First-principles data

| compound | space group | case | theory | result |
|---|---|---|---|---|
| ordered TiCl<sub>1.5</sub>I<sub>1.5</sub> | Amm2 | neutral Cl on the I site (ClI) (site 1 of 2), 32-site supercell | HSE06+D3(BJ) | total spin moment per cell 0.005 μB; largest on-site spin moment 0.011 μB |
| LiCl2 | P-1 | (100) surface, 17.5 Å film | BLYP+D3 | E<sub>vac</sub> − E<sub>CBM</sub> 4.06 eV |